At the DFT-r2SCAN level, Rh2Pt8Zn (C2/m, monoclinic) shows a modulus of rigidity of 84.9 GPa, an E-modulus of 229 GPa, a Poisson ratio (ν) of 0.35, a volumetric mass density of 18.6 g/cm3, a bulk modulus under hydrostatic loading of 249 GPa and a Ranganathan–Ostoja-Starzewski anisotropy index of 0.30. At the DFT-r2SCAN level, LiLaTiO4 (P4/nmm) shows a modulus of rigidity of 59.8 GPa, an E-modulus of 155 GPa, a Poisson ratio (ν) of 0.30, a volumetric mass density of 4.98 g/cm3, a bulk modulus under hydrostatic loading of 122 GPa and a Ranganathan–Ostoja-Starzewski anisotropy index of 1.8. At the DFT-r2SCAN level, Ba2CaAg3Sn4 (P-4m2, tetragonal) shows a modulus of rigidity of 15.1 GPa, an E-modulus of 40.8 GPa, a Poisson ratio (ν) of 0.35, a volumetric mass density of 6.39 g/cm3, a bulk modulus under hydrostatic loading of 46.0 GPa and a Ranganathan–Ostoja-Starzewski anisotropy index of 0.93. According to DFT-r2SCAN, BaMg2Cu (Cmcm, orthorhombic) has a modulus of rigidity of 16.1 GPa, an E-modulus of 40.4 GPa, a Poisson ratio (ν) of 0.25, a volumetric mass density of 3.76 g/cm3, a bulk modulus under hydrostatic loading of 25.4 GPa and a Ranganathan–Ostoja-Starzewski anisotropy index of 1.2. At the DFT-r2SCAN level, Ta8Mo (I4/mmm, tetragonal) shows a modulus of rigidity of 70.8 GPa, an E-modulus of 191 GPa, a Poisson ratio (ν) of 0.35, a volumetric mass density of 16.1 g/cm3, a bulk modulus under hydrostatic loading of 210 GPa and a Ranganathan–Ostoja-Starzewski anisotropy index of 0.01. At the DFT-r2SCAN level, Ti(PO4)F (C2/c, monoclinic) shows a modulus of rigidity of 55.4 GPa, an E-modulus of 133 GPa, a Poisson ratio (ν) of 0.20, a volumetric mass density of 3.21 g/cm3, a bulk modulus under hydrostatic loading of 52.1 GPa and a Ranganathan–Ostoja-Starzewski anisotropy index of 3.4. According to DFT-r2SCAN, ScV4Ru5 (P4/mmm, tetragonal) has a modulus of rigidity of 96.6 GPa, an E-modulus of 253 GPa, a Poisson ratio (ν) of 0.31, a volumetric mass density of 8.97 g/cm3, a bulk modulus under hydrostatic loading of 224 GPa and a Ranganathan–Ostoja-Starzewski anisotropy index of 0.02. At the r2SCAN+rVV10 level, K3BAs2 (C2/c, monoclinic) shows a modulus of rigidity of 8.9 GPa, an E-modulus of 23.3 GPa, a Poisson ratio (ν) of 0.31, a volumetric mass density of 2.54 g/cm3, a bulk modulus under hydrostatic loading of 19.7 GPa and a Ranganathan–Ostoja-Starzewski anisotropy index of 1.6. When it is measured, the density is 2.464 g/cm³ (monoclinic, calculated from X-ray cell).